According to DFT-r2SCAN, tetragonal Ca3PBr2Cl [P4/mmm, no. 123] has an incompressibility of 41 GPa.